Calculations on Bi6VO8(PO4)2 (C2) with r2SCAN+U yield a C44 of 38.0 GPa, a C55 of 46.8 GPa, a C66 of 21.2 GPa, a C15 of -16.4 GPa, a C25 of -6.3 GPa and a C35 of -14.1 GPa. With r²SCAN, we obtain for SrCaGa4 (Imm2) a Fermi-level DOS projected onto Sr 4d orbitals (per eV per Sr atom) of 0.13, a Fermi-level DOS projected onto Ca 3d orbitals (per eV per Ca atom) of 0.13, a Fermi-level DOS projected onto Ga 4s orbitals (per eV per Ga atom) of 0.034 and a Fermi-level DOS projected onto Ga 4p orbitals (per eV per Ga atom) of 0.14. With r²SCAN, we obtain for Mg16Al12F (Cm, #8) a Fermi-level DOS projected onto Al 3p orbitals (per eV per Al atom) of 0.30 and a Fermi-level DOS projected onto F 2p orbitals (per eV per F atom) of 0.030. Calculations on Ti5Fe4Pt (P4/mmm, #123) with r²SCAN yield a volume-normalised absorption cross-section of a small spherical particle in water over 400–700 nm of 13 μm²/μm³ and a volume-normalised absorption cross-section of a small spherical particle in water over 700–1350 nm of 5.5 μm²/μm³. With r²SCAN, we obtain for BaZnIn (P63/mmc, #194) a mean Bader charge on barium atoms of 1.20 e, a mean Bader charge on zinc atoms of -0.45 e and a mean Bader charge on indium atoms of -0.75 e. Calculations on Nb2NiZn (P4/mmm) with r²SCAN yield a bare plasma frequency ωpl of 5.85 eV, a Fermi-surface rms average of vF of 4.70 ×10⁵ m/s, a product of resistivity and mean free path of 7.45 ×10⁻¹⁶ Ω m², a plasma frequency along the direction where it is lowest of 4.33 eV, a largest intraband plasma frequency of 6.47 eV and a best-axis ρλ of 5.87 ×10⁻¹⁶ Ω m². Calculations on TlMnVF6 (C2, #5) with r2SCAN+U shifted to the HSE06 gap yield a direct-transition absorption onset at α = 1 × 10⁴ cm⁻¹ of 3.61 eV, a theoretical onset energy in excess of the band gap Eg of 0.11 eV, a direct-transition absorption onset at α = 10 × 10⁴ cm⁻¹ of 7.62 eV, a linear absorption coefficient (direct transitions, 589 nm) of 0.00 per μm and an ideal solar conversion efficiency of a 0.5 micron thick PV cell without phonon-assisted absorption of 0.5 %. Calculations on CsLiRhF6 (P312, #149) with r²SCAN yield a volume of 17.5 Å³ per atom. Calculations on Y2ZnIn2 (Amm2, #38) with r²SCAN yield an average atomic basin volume of yttrium from Bader analysis of 18.1 Å³, an average atomic basin volume of zinc from Bader analysis of 22.4 Å³ and an average atomic basin volume of indium from Bader analysis of 30.9 Å³. Calculations on CrHfVO6 (P42nm, #102) with r2SCAN+U yield a Cr-site μ_spin magnitude (incl. SOC) of 2.34 μ_B, a V-site μ_spin magnitude (incl. SOC) of 0.19 μ_B and a total spin moment (SOC included) of 3.00 μB per formula unit. With r²SCAN, we obtain for Ba2Au5Ga2 (P4/mmm, #123) a reflectivity at 450 nm of 47 %, a reflectivity at 550 nm of 45 %, a reflectivity at 633 nm of 48 % and a reflectivity at 650 nm of 49 %. Calculations on Na2Li3FeO4 (Pnnm, #58) with r2SCAN+U yield a pressure coefficient of the band gap dE_g/dP of -11.2 meV/GPa, a theoretical band gap volume deformation potential of 0.83 eV, a theoretical hydrostatic deformation potential of the lowest direct gap (dE/d ln V) of 0.83 eV, a volume scaling exponent of the magnetic moment of 0.02 and a K of 74.5 GPa.